Compound	Space group	System	Functional	Remark	Result
Y₃NTe₃	P2₁/c, monoclinic	-	r²SCAN+rVV10	-	V/N 28.1 Å^3/atom
Pd3Au7	P3	-	r²SCAN	-	V/N 16.7 Å^3/atom
Rb₂SnTe₃	C2/m, monoclinic	-	r²SCAN+rVV10	-	magnetization M 0.00 μ_B/atom
SnTeO4F2	Pbcn	-	r²SCAN+rVV10	-	V/N 12.4 Å^3/atom
P₁₅S₂	P1, triclinic	-	r²SCAN+rVV10	-	exfoliation energy per unit area 22.3 meV Å⁻²
Li4BiNb3O12	R3	(10-17) surface	r²SCAN	may be polar	surface formation energy 1.17 J m⁻²
Nd₂O₃(01-12) surface	R-3c, rhombohedral	-	r²SCAN	on (01−12), C next to Nd, H to Nd and O	DFT-r2SCAN reaction barrier for CH₄ dissociation starting from the free molecule and clean surface 0.72 eV; r2SCAN activation energy for dissociation of adsorbed CH₄ 0.93 eV; r2SCAN transition-state energy for CH₄ dissociation 0.72 eV
BiMg2AlMo6O24	Pc	-	r²SCAN	-	bulk modulus B 25 GPa